First-principles data

HSE gives the PdPt3 (10-10) surface (space group P63/mmc, #194) (9.4 Å slab) a WF of 5.45 eV.
r²SCAN predicts that WIr5Al4 (space group P4/mmm) has a near-Fermi-level density of states (DOS, window half-width ≈ 0.2 eV) of 0.210 states/eV per atom.
PET-OMAD-S (machine-learned potential) gives the point defect H_i^× in ordered Ge0.6Si0.4 (space group I41/amd, #141) (Si-rich environment, 30 atoms per supercell) an energy of formation of 1.19 eV.
r²SCAN predicts that the Ga2CuPt4La (11-20) surface (space group R-3m, #166) (6.4 Å slab) has a surface formation energy of 1.36 J m⁻².
PET-MAD-S 1.6 (machine-learned potential) gives ordered CsAuI0.75Br2.25 (space group Amm2, #38) a mean atomic volume of 36.6 A^3/atom.
r2SCAN+SOC predicts that Pt2Te (space group P63/mmc, #194) has a near-Fermi-level density of states (DOS, window half-width ≈ 0.2 eV) of 0.480 states/eV per atom.
SOGGA gives Sn substituting for Ga (site 1 of 2) in In2Ga3AlAs6 (space group P2) (1 in 6) (remark: doubtful) a substitution energy of 0.99 eV.
rMS-RPBEl predicts that Tl substituting for In in MnPd6In (space group P4/mmm) (1 in 4) has a near-Fermi-level density of states (DOS, window half-width ≈ 0.4 eV) of 0.794 states/eV per atom, a spin polarisation near the Fermi level of -1.38 %, a cell spin magnetic moment of 18.41 μ_B and a largest single-site spin moment (m_max) of 4.047 μ_B.
MVS predicts that the point defect P_S in CoTeS2 (space group R-3m, #166) (dopant: P, 25%) has a near-Fermi-level density of states (DOS, window half-width ≈ 0.4 eV) of 0.677 states/eV per atom.
SevenNet-l3i5 (machine-learned potential) gives the (110) surface of Pt (space group I4/mmm) (16.6 Å film) a surface formation energy of 1.33 J m⁻². Experimentally, Pt (phase not stated) has a mean surface energy of 2.28 J/m² (at melting point).
r²SCAN gives HfSi3O8 (space group Immm, #71) a density of 6.014 g/cm3, an avg. NN distance r_NN of 1.804 angstrom, an a-axis length of 5.682 angstrom, a b lattice parameter of 6.021 angstrom, a cell parameter along the c axis of 6.308 angstrom and an avg. distance from Hf to its 6 NNs of 2.010 angstrom.
r2SCAN+rVV10 gives the point defect Li_Cu (next to 8 Cu and 4 Ni) in Cu3Ni (space group P4/mmm, #123) (sublattice concentration 1/24) (remark: doubtful: it includes the strain energy of another functional's geometry) a substitution energy of 0.07 eV.
HSE predicts that the ordered In0.4Ga0.6Sb (100) surface (space group I-4m2, #119) (6.7 Å slab) has a theoretical lowest direct bandgap of 0.664 eV. As measured, bulk In0.4Ga0.6Sb (alloy, F-43m) has a band gap of 0.4 eV (polycrystal, 300 K, electrical and optical).
B1WC gives the point defect Zr_V in V2Ag2MgBaO8 (space group P-3, #147) (dopant: Zr, 25%) a theoretical largest eigenvalue gap in the neighborhood of the Fermi level of 2.598 eV, a cell spin magnetic moment of 1 μ_B and a largest single-site spin moment (m_max) of 0.340 μ_B.
r²SCAN predicts that Rh substituting for Nb in KNbO3 (space group Pm) (1 in 6) has a substitution energy of 8.93 eV.
mBEEF predicts that ordered Cd0.5Hg0.5S0.75Se0.25 (space group Pm, #6) has a mean atomic volume of 26.8 A^3/atom.